Simulation summary

Task: estimate the HSE06 hybrid DFT result for Pd on Ga's site in zinc-blende GaAs (F-43m) (charge 0, spin 3/2, about Td symmetry, nucleus: As with 3 Ga at 2.45 Å and 1 Pd at 2.46 Å, 2.46 Å from the atom with the most spin, mean of 4 alike) (remark: the ground state is unsure; the isotropic part lacks core polarization; in a test radical the isotropic part was over 25% off the all-electron value).
Answer: isotropic ⁷⁵As hyperfine coupling a 75.3 MHz and axial ⁷⁵As hyperfine coupling b (A∥ = a + 2b) 27.9 MHz